Computed values

transition-state theory on optB88-vdW//r2SCAN+rVV10 run on amorphous HfO₂ with 6.7 OH per 100 Å² of surface, reaction [C6H6N]* + Hf(OiPr)4 → OiPr* + [C6H6N]Hf(OiPr)3 (Hf(OiPr)4 = tetraisopropoxohafnium) at a full inhibitor layer of aniline (bound by aniline + OH* → C6H6N* + H2O; 4.2 per nm²), less one molecule per cell,, 1.19 nm² cell, gas at 10 Pa (remark: not checked against measurements; in the adsorbed product the ligand only bridges to the surface; one patch of a glass that a learned potential made; the separated products may be too high; with estimated vibrations) finished: kB T² d ln k_des/dT for the gaseous product at 250 °C = 1.29 eV, log10 of the desorption rate constant of the gaseous product in s⁻¹ at 250 °C = 9.6